DFT results

ZrV3N4 (Pm-3m); PBEsol (remark: doubtful: the cell and its end members may not have kept one structure); ΔH$_{mix}$ relative to ZrN (Fm-3m) and VN (Fm-3m): 141.9 meV atom⁻¹